DFT results

Within DFT (r2SCAN), the sodium actinium antimonide NaAcSb₂ (P2₁/m) (element: Sb) is found to have a mean screening shift of the Sb 3d5/2 core level of 0.24 eV.

Within DFT (r2SCAN), LiCaSb2 (P4/nmm) (element: Sb) is found to have a mean screening shift of the Sb 3d5/2 core level of -0.17 eV.